Simulation summary

SnSi5C6 [Cm, No. 8], B_Si (site 2 of 5), 1 in 15 by r2SCAN meta-GGA -> cell length a 11.68 Å, unit cell dimension b 3.117 Å, lattice constant c 7.543 Å, mean dopant–neighbour distance over the 4 closest atoms 1.802 Å, ΔV/V (per-atom volumes) -1.623 %
ZrTiSi2Te2 [P4mm, No. 99] by DFT (PBEsol) -> cell length a 3.637 Å, lattice constant c 8.874 Å, crystal density 6.373 g/cc, avg. NN distance rNN 2.714 Å, mean interatomic distance between silicon and its 8 nearest neighbouring atoms 2.652 Å
GaS [R-3m], Fe substituting for S, 1 in 26 by r²SCAN+rVV10 -> cell length a 3.589 Å, lattice constant c 22.62 Å, mean dopant–neighbour distance over the 3 closest atoms 2.494 Å, ΔV/V (per-atom volumes) -2.740 %
Y2Au3Al4Sn [C222, No. 21], Zn_Al (site 1 of 3), 1 in 12 by r2SCAN meta-GGA -> cell length a 6.090 Å, unit cell dimension b 6.090 Å, lattice constant c 10.85 Å, mean dopant–neighbour distance over the 4 closest atoms 2.592 Å, ΔV/V (per-atom volumes) 0.038 %
SnZnSSe, Cd_Zn in a sheet, 1 in 9 by r2SCAN meta-GGA -> cell length a 3.888 Å, thickness excluding van der Waals radii 5.524 Å, mean dopant–neighbour distance over the 3 closest atoms 2.463 Å, per-atom area change ΔA/A0 0.558 %
Co3Pt5 [P4/mmm] by r2SCAN meta-GGA -> cell length a 2.706 Å, lattice constant c 15.14 Å
NaSrRhF6 [P312, No. 149] by HSE06 hybrid DFT -> cell length a 5.538 Å, lattice constant c 5.160 Å
MgLa3Al2 [P4/mmm], Ni substituting for Al, 1 in 8 by r2SCAN meta-GGA -> cell length a 3.817 Å, lattice constant c 11.80 Å, mean dopant–neighbour distance over the 8 closest atoms 3.177 Å, ΔV/V (per-atom volumes) -1.257 %
Ag5In [P-62m], Pb substituting for In, 1 in 6 by r2SCAN meta-GGA -> cell length a 5.097 Å, lattice constant c 4.836 Å, mean dopant–neighbour distance over the 12 closest atoms 2.997 Å, ΔV/V (per-atom volumes) 1.040 %
KFeCr2O8 [C2/m, No. 12] by r2SCAN meta-GGA (remark: not the ground state) -> cell length a 8.630 Å, unit cell dimension b 5.488 Å, lattice constant c 7.669 Å
CdZn4S4Se [I-4m2, No. 119], I_Se, 1 in 5 by r2SCAN meta-GGA -> cell length a 3.927 Å, lattice constant c 28.16 Å, mean dopant–neighbour distance over the 4 closest atoms 2.768 Å, ΔV/V (per-atom volumes) 2.125 %
ScFeAl2 [P4/mmm, No. 123] by r2SCAN meta-GGA -> cell length a 3.080 Å, lattice constant c 6.694 Å, crystal density 4.046 g/cc, avg. NN distance rNN 2.658 Å, shortest nearest-neighbor distance 2.557 Å
MgGa2Te4 [I-4, No. 82], Bi_Mg, 1 in 5 by r2SCAN meta-GGA -> cell length a 6.371 Å, lattice constant c 11.56 Å, mean dopant–neighbour distance over the 4 closest atoms 3.057 Å, ΔV/V (per-atom volumes) 2.550 %
δ-Sb2Te, P_Sb (site 2 of 3), 1 in 24 by r²SCAN+rVV10 -> cell length a 4.295 Å, lattice constant c 17.77 Å, mean dopant–neighbour distance over the 6 closest atoms 3.013 Å, ΔV/V (per-atom volumes) -0.905 %
baddeleyite-type titania, Ge_O (3-fold site), 12.5% Ge by r2SCAN meta-GGA -> cell length a 5.214 Å, unit cell dimension b 5.243 Å, lattice constant c 5.343 Å, mean dopant–neighbour distance over the 3 closest atoms 2.175 Å, ΔV/V (per-atom volumes) 13.07 %
GaAlPSb [P2/m, No. 10] by r2SCAN meta-GGA -> cell length a 7.157 Å, unit cell dimension b 4.121 Å, lattice constant c 7.177 Å